Computed values

Calculations on Zn substituting for Sn in ScPt2Sn (space group P63/mmc) (1 in 8) with r2SCAN+SOC (remark: doubtful) yield a substitution energy E_sub of 0.27 eV.

Calculations on VWSiC3 (space group Cm) with DFT (PBEsol) yield a N(E) within ~0.4 eV of EF of 0.434 states/eV per atom.

Calculations on Ni incorporated on the Ge sublattice in Bi2Ge3O9 (space group P6_3/m) (on 1 of 6 sublattice sites) with r2SCAN meta-GGA yield a calculated largest eigenvalue gap in the neighborhood of the Fermi level of 1.900 eV and a calculated E_LUMO − E_HOMO of 0.297 eV.

Calculations on Cd5MgTe7Zn (space group R3m) with HSE06 hybrid DFT yield a calculated largest eigenvalue gap in the neighborhood of the Fermi level of 1.639 eV and a calculated E_LUMO − E_HOMO of 1.639 eV.

With r2SCAN meta-GGA, we obtain for a neutral vacancy on the Ni sublattice (site 2 of 3) in Ba6Ni5O15 (space group R32) (supercell size: 26 atoms) an average outward displacement of the defect's nearest neighbors of 0.139 Å and a largest atomic shift in the host crystal of 1.668 Å.

With MS-PBEl, we obtain for Au incorporated on the Co sublattice (site 1 of 6) in Co11Cu3 (space group P-6m2) (Au doping level: 9.09%) a N(E) within ~0.4 eV of EF of 0.689 states/eV per atom, a spin polarization near the Fermi level of -55.44 %, a total spin magnetic moment of the cell of 17.23 Bohr magnetons and a largest single-site spin moment (m_max) of 1.817 Bohr magnetons.

Calculations on the (11-20) face of CoFeNiPt (space group R3m) (5.2 Å thin film) with DFT (PBEsol) yield a calculated energy band gap of 0.00 eV.

Calculations on a neutral Na vacancy in RbNa2Au3Bi2 (space group R-3m) (32-atom cell) with HSE06 hybrid DFT yield a calculated largest eigenvalue gap in the neighborhood of the Fermi level of 0.487 eV and a calculated E_LUMO − E_HOMO of 0.000 eV.

With HSE06 hybrid DFT, we obtain for the (010) surface of Ga2AlP2Sb (space group Cm) (6.0 Å film) a calculated direct gap Eg,dir of 1.087 eV.

Calculations on AuPdSn (space group I4mm) with r2SCAN+SOC yield a N(E) within ~0.4 eV of EF of 0.354 states/eV per atom.

With r2SCAN meta-GGA, we obtain for FeIr2Co4 (space group Amm2) an average volume per atom of 12.2 Å³ per atom.

Calculations on AsBaRu (space group P4/nmm) with r2SCAN meta-GGA yield a N(E) within ~0.4 eV of EF of 0.609 states/eV per atom, a Hill shear modulus of 18.41 GPa, a VRH-averaged elastic modulus E of 46.39 GPa, an elastic modulus C11 of 108.3 GPa, an elastic modulus C12 of 23.36 GPa and an elastic modulus C13 of 11.91 GPa.

Calculations on Pt10ZnHgAl4 (space group Immm) with PET-OMAD-S (machine-learned potential) yield a transverse sound velocity vt of the polycrystalline aggregate of 2.170 km s⁻¹ and a Debye temperature (elastic) of 295.7 K.

Calculations on NiSi2Y2 (space group C2/m) with DFT (PBEsol) yield a N(E) within ~0.2 eV of EF of 0.806 states/eV per atom.

With OFR2, we obtain for Te incorporated on the Cu sublattice in AsCu3S4 (space group P-43m) (on 1 of 12 sublattice sites) (remark: doubtful: it includes the strain energy of another functional's geometry) a substitution energy E_sub of 2.53 eV.

Calculations on the (311) surface of VRh3 (space group Pm-3m) (6.8 Å film) with r2SCAN meta-GGA yield a calculated energy band gap of 0.00 eV.

With mBEEF, we obtain for a neutral vacancy on the Zn sublattice in LiRbSe2Zn (space group I-4m2) (supercell size: 25 atoms) a total spin magnetic moment of the cell of 2 Bohr magnetons and a largest single-site spin moment (m_max) of 0.166 Bohr magnetons.

Calculations on a neutral vacancy on the Ir sublattice in Al3Ir2Rh (space group P4/mmm) (24 atoms per supercell, pure elements as reference) with r2SCAN meta-GGA yield a formation energy of 1.93 eV.

With DFT (PBEsol), we obtain for CdGaHgLiTe4 (space group I-4) a bulk modulus of 35 GPa.

Calculations on P substituting for S (site 4 of 8) in WMo4S8Se2 (space group Cm) (1 in 24) with r2SCAN meta-GGA (remark: doubtful: it includes the strain energy of another functional's geometry) yield a substitution energy E_sub of 1.77 eV.

Calculations on As substituting for P in Pd5CdP (space group P4/mmm) (1 in 4) with r2SCAN meta-GGA yield a substitution energy E_sub of 0.58 eV.

Calculations on Ca4CdHg3Ge4 (space group I-42m) with DFT-LDA (remark: doubtful: it includes the strain energy of another functional's geometry) yield an energy relative to the composition-weighted average of CaHgGe and CaCdGe in their P4/nmm forms of -3.730 meV/atom.

With r2SCAN meta-GGA, we obtain for the (11-20) face of InNiO3 (space group R3c) (5.2 Å thin film) a largest single-site spin moment (m_max) of 0.899 Bohr magnetons.

Calculations on SrCoRuGe2 (space group I-4m2) with r2SCAN meta-GGA yield a lattice constant a of 4.153 Å and a lattice parameter c of 10.67 Å.

With MS-PBEl, we obtain for Zr2Ta4Mo2SiGe3 (space group C2) (remark: doubtful: it includes the strain energy of another functional's geometry) an energy relative to the composition-weighted average of ZrTa2MoSi2 and ZrTa2MoGe2 in their Fmm2 forms of -0.147 meV/atom.

With DFT (PBEsol), we obtain for Mn5ZnGa4 (space group P4/mmm) a Debye temperature (elastic) of 440.6 K.

Calculations on the (10-10) face of Cu4Si2Ti3 (space group P-62m) (15.7 Å thin film) with HISS yield a calculated energy band gap of 0.00 eV.

Calculations on a neutral vacancy on the Ag sublattice (next to 12 Ag) in Ag7Al (space group C2/m) (supercell size: 32 atoms) with r2SCAN meta-GGA yield an average outward displacement of the defect's nearest neighbors of -0.034 Å and a largest atomic shift in the host crystal of 0.063 Å.

Calculations on Mn incorporated on the Zr sublattice in Co7Ge6Zr4 (space group Im-3m) (Mn doping level: 25%) with EV93 (remark: doubtful) yield a N(E) within ~0.4 eV of EF of 0.490 states/eV per atom and a total spin magnetic moment of the cell of 4.045 Bohr magnetons.

With r2SCAN meta-GGA, we obtain for Se incorporated on the I sublattice in a sheet of CaI2 (calcium iodide) (on 1 of 24 sublattice sites) a total spin magnetic moment of the cell of 1 Bohr magnetons and a largest single-site spin moment (m_max) of 0.662 Bohr magnetons.

Calculations on Ba4Bi5Sn2 (space group P2/m) with r2SCAN meta-GGA yield a N(E) within ~0.4 eV of EF of 0.452 states/eV per atom.

Calculations on a two-dimensional (2D) nanosheet of CrS8Sb3 (space group R-3m) (1 monolayer) with r2SCAN+rVV10 yield a ΔHf of -0.39 eV atom⁻¹.